Calculated properties

Q: What does r²SCAN+rVV10 give for the reaction Ru(dmbd)(CO)3 → Ru(dmbd)(CO)2* + CO (Ru(dmbd)(CO)3 = tricarbonyl(2,3-dimethylbutadiene)ruthenium) on amorphous HfO₂ with 6.7 OH/nm² (surface cell area 1.19 nm²) (remark: not checked against measurements; one patch of a glass that a learned potential made)?
A: The reaction energy between isolated reactants and isolated products, surface annealed is 0.27 eV.

Task: estimate the transition-state theory on rev-vdW-DF2//r²SCAN+rVV10 result for the reaction Si2Cl6 → SiCl3* + SiCl3* on bare TiN(100) (1.16 nm² cell, gas at 10 Pa) (remark: this method missed its lab check on sticking probabilities; the adsorbed molecule has a nearly broken bond; the product can fall back, so it assumes a further step that takes 1 s).
Answer: base-10 logarithm of the per-site net rate in s⁻¹ at 450 °C, assuming no competing reactions 0.2

Task: estimate the rev-vdW-DF2//r²SCAN+rVV10 result for the reaction [C6H6N]* + HfCp(OMe)3 → OMe* + [C6H6N]Hf(C5H5)(OMe)2 (HfCp(OMe)3 = (cyclopentadienyl)trimethoxohafnium) at a full inhibitor layer of aniline (bound by aniline → C6H6N* + ½ H2; 5.4 per nm²) on clean copper (111) surface (surface cell area 1.48 nm²) (remark: not checked against measurements; a surface atom is drawn up, over an unknown barrier).
Answer: reaction energy from the separated reactants to the separated products 1.75 eV

Q: What does optB88-vdW//r²SCAN+rVV10 give for the reaction Ru(tmm)(CO)3 → C7H5O3Ru* + H* (by C-H scission; Ru(tmm)(CO)3 = tricarbonyl(trimethylenemethane)ruthenium) at a full inhibitor layer of p-toluidine (bound by toluidine → C7H8N* + ½ H2; 1.9 per nm²) on clean ruthenium (0001) surface (surface cell area 1.57 nm²) (remark: not checked against measurements; the inhibitors move aside, over an unknown barrier)?
A: The ΔE_TS (vs. separated reactants) is 0.97 eV, the E_a from the adsorbed state is 1.59 eV and the increase in TS energy caused by the inhibitor, relative to the uninhibited surface, each at its best site is 3.69 eV.

Q: What does rev-vdW-DF2//r²SCAN+rVV10 give for the reaction N-H* + NiCp2 → N-Ni(C5H5)* + CpH (NiCp2 = bis(cyclopentadienyl)nickel) on non-crystalline Si₃N₄ with 4.3 surface NH₂ and 4.3 surface NH per square nanometer (surface cell area 1.16 nm²) (remark: not checked against measurements; its edge-sharing tetrahedra may be unusually reactive; one patch of a glass that a learned potential made; the slab has a lower form)?
A: The adsorbed-product state energy with respect to the isolated reactants is -0.18 eV, the reaction energy from the separated reactants to the separated products is 0.79 eV, the reaction energy between isolated reactants and isolated products, surface annealed is 0.65 eV and the ΔE_des (gaseous product) is 0.97 eV.

Task: estimate the ωB97M-V//r²SCAN+rVV10 result for bis(cyclopentadienyl)ruthenium adsorbed on α-cristobalite SiO2(101) with 4.9 single silanols per nm² (1.63 nm² cell) (remark: not checked against measurements).
Answer: non-dissociative adsorption energy (negative if bound) -0.87 eV

Task: estimate the transition-state theory on r²SCAN+rVV10 result for H2O adsorbed on a full inhibitor layer of 1,3-dimethylimidazol-2-ylidene (bound by IMe → C5H7N2* + ½ H2; 3.4 per nm²) on clean tungsten (110) surface (surface cell area 1.48 nm²) (remark: this method missed its lab check on layers' densities and losses).
Answer: Arrhenius activation energy of molecular desorption at 250 °C 0.31 eV, log10(A_des / s⁻¹) for molecular desorption at 250 °C 15.0, log10 of the molecular desorption rate constant in s⁻¹ at 150 °C 11.3, log10 of the molecular desorption rate constant in s⁻¹ at 250 °C 12.0, log10 of the molecular desorption rate constant in s⁻¹ at 350 °C 12.5 and log10 of the molecular desorption rate constant in s⁻¹ at 450 °C 12.8

Q: What does transition-state theory on optB88-vdW//r²SCAN+rVV10 give for MoO2Cl2 adsorbed on a full inhibitor layer of pinacolborane (bound by HBpin → BC6H12O2* + ½ H2; 2.6 per nm²) on clean molybdenum (110) surface (surface cell area 1.54 nm²) (remark: not checked against measurements; its electronic state is in doubt; the adsorbed precursor is ionized, so this holds only at about one per cell; with estimated vibrations)?
A: The Arrhenius activation energy of molecular desorption at 400 °C is 0.98 eV, the log10 of the molecular desorption rate constant in s⁻¹ at 250 °C is 7.0, the log10 of the molecular desorption rate constant in s⁻¹ at 400 °C is 9.1 and the log10 of the molecular desorption rate constant in s⁻¹ at 550 °C is 10.4.

Task: estimate the transition-state theory on ωB97M-V//r²SCAN+rVV10 result for the reaction Zr(NMe2)4 → Zr(NMe2)3* + NMe2* (Zr(NMe2)4 = tetrakis(dimethylamido)zirconium) at a full inhibitor layer of aniline (bound by aniline + OH* → C6H6N* + H2O; 2.3 per nm²), less one molecule per cell, on hydroxylated monoclinic ZrO₂ (1̄11) surface with a bridging OH density of 4.5 nm⁻² (A = 1.33 nm², P = 10 Pa) (remark: not checked against measurements; with estimated vibrations).
Answer: log10 of the first-order rate constant for reaction of the adsorbed species, in s⁻¹, at 250 °C 4.8

Q: What does transition-state theory on r²SCAN+rVV10 give for the reaction C2H3O2* + H2 → AcOH + H* at a full inhibitor layer of acetic acid (bound by AcOH + OH* → C2H3O2* + H2O; 3.8 per nm²) on disordered RuO₂ layer on Ru(0001), with 3.8 OH per nm² (a model of ruthenium's native oxide) (A = 1.57 nm², P = 10 Pa) (remark: this method missed its lab check on layers' densities and losses; one patch of a glass that a learned potential made)?
A: The log10 of the reaction probability per impingement at T = 250 °C is -9.8.

Q: What does transition-state theory on ωB97M-V//r²SCAN+rVV10 give for the reaction O-H* + MoO2Cl2 → O-MoO2Cl* + HCl at a full inhibitor layer of (dimethylamino)dimethyl(3,3,3-trifluoropropyl)silane (bound by SiMe2(C2H4CF3)(NMe2) + H* → SiC5H10F3* + C2H7N; 1.8 per nm²) on amorphous Al₂O₃ with 7.2 OH/nm² (A = 1.11 nm², P = 10 Pa) (remark: not checked against measurements; from a constrained structure, not a true saddle; one patch of a glass that a learned potential made; the separated products may be too high; the slab has a lower form; with estimated vibrations)?
A: The base-10 logarithm of the per-site net rate in s⁻¹ at 250 °C, assuming no competing reactions is -6.3, the base-10 logarithm of the per-site net rate in s⁻¹ at 400 °C, assuming no competing reactions is -5.4 and the base-10 logarithm of the per-site net rate in s⁻¹ at 550 °C, assuming no competing reactions is -4.7.

Q: What does rev-vdW-DF2//r²SCAN+rVV10 give for tricarbonyl(trimethylenemethane)ruthenium adsorbed on a full inhibitor layer of butanethiol (bound by BuSH → C4H9S* + H*; 2.5 per nm²) on bare TiC(100) (1.21 nm² cell) (remark: not checked against measurements)?
A: The non-dissociative adsorption energy (negative if bound) is -0.52 eV.

Task: estimate the transition-state theory on rev-vdW-DF2//r²SCAN+rVV10 result for the reaction [C4H9O3P]H* + HfCl4 → [C4H9O3P]HfCl3* + HCl at a full inhibitor layer of butylphosphonic acid (bound by BuPO3H2 → PC4H10O3* + ½ H2; 5.2 per nm²), less one molecule per cell, on bare TaN(100), cubic phase, distorted (A = 1.54 nm², P = 10 Pa) (remark: not checked against measurements; from a constrained structure, not a true saddle; its electronic state is in doubt; the ideal slab's distortion is peculiar to this cell; the reference layer relaxed to a lower form; with estimated vibrations).
Answer: Arrhenius activation energy for reaction from the adsorbed state (250 °C) 2.06 eV, log10 of the first-order rate constant for reaction of the adsorbed species, in s⁻¹, at 250 °C -8.3 and log10 of the reaction probability per impingement at T = 250 °C -21.2

Q: What does transition-state theory on r²SCAN+rVV10 give for bis(ethylcyclopentadienyl)ruthenium adsorbed on bare Pnma-NiSi(010) (b < a, c) (A = 1.13 nm², P = 10 Pa) (remark: not checked against measurements; crowded by its periodic images; the adsorbed molecule has a nearly broken bond; the slab has a lower form)?
A: The log10 of the equilibrium site occupancy (fraction of sites) by the intact molecule at 250 °C, neglecting reactions is 0.0.

Task: estimate the r²SCAN+rVV10 result for the reaction Ru(chd)(CO)3 → Ru(chd)(CO)2* + CO* (Ru(chd)(CO)3 = tricarbonyl(1,3-cyclohexadiene)ruthenium) on clean cobalt (0001) surface (surface cell area 0.84 nm²) (remark: a structure isn't fully relaxed).
Answer: d_TS(Ru–C) of the bond cleaved in the reaction 2.76 Å and lower bound on the imaginary frequency of the transition state 33 cm-1

Q: What does rev-vdW-DF2//r²SCAN+rVV10 give for the reaction Ge-H* + Ru(EtCp)2 → Ge-Ru(EtCp)* + EtCpH (Ru(EtCp)2 = bis(ethylcyclopentadienyl)ruthenium) on H-terminated Si₀.₅Ge₀.₅(100)-(2×1) (one H per dimer atom) (surface cell area 1.22 nm²) (remark: not checked against measurements; one random arrangement of the alloy)?
A: The adsorbed-product state energy with respect to the isolated reactants is 0.30 eV, the reaction energy from the separated reactants to the separated products is 1.65 eV, the reaction energy between isolated reactants and isolated products, surface annealed is 1.56 eV and the ΔE_des (gaseous product) is 1.36 eV.

Task: estimate the transition-state theory on HSE06-D3(BJ)//r²SCAN+rVV10 result for tricarbonyl(trimethylenemethane)ruthenium adsorbed on OH/H-terminated Si(100)-(2×1) (one of each per dimer, all OH on the same side of the dimer row) (A = 1.18 nm², P = 10 Pa) (remark: not checked against measurements).
Answer: log10 of the equilibrium site occupancy (fraction of sites) by the intact molecule at 250 °C, neglecting reactions -8.3

Q: What does r²SCAN+rVV10 give for the reaction O-H* + MoO2Cl2 → O-MoO2Cl* + HCl on GaN(0001) with 75% of the surface Ga atoms bearing OH and 25% bearing H₂O (surface cell area 1.05 nm²) (remark: other bonds change too; the polar slab has an unscreened field; the slab has a lower form)?
A: The H–Cl separation at the saddle point for the bond that forms is 1.44 Å, the Mo–O separation at the saddle point for the bond that forms is 1.96 Å, the d_TS(O–H) of the bond cleaved in the reaction is 1.37 Å, the d_TS(Mo–Cl) of the bond cleaved in the reaction is 3.29 Å, the lower bound on the imaginary frequency of the transition state is 349 cm-1 and the ΔZPE‡ relative to the separated reactants is -0.10 eV.